| Compound | System | Theory | Energy relative to the R3m phase [meV atom⁻¹] |
|---|---|---|---|
| 4H-carborundum | initially P63mc, polymorph 1 | GFN1-xTB (tight binding) | 2.34 |